Simulation summary

amorphous InGaZnO4 of low density (5.24 g/cm³), O atom (bonded to 3 In and 1 Zn at 1.99 to 2.40 Å), defect-free, quenched sample 7 / LAK on r2SCAN geometries (remark: such values missed their lab check; a learned potential made the glass; the sign means little, as η is near 1) / NQCC C_Q for ¹⁷O: -3.05 MHz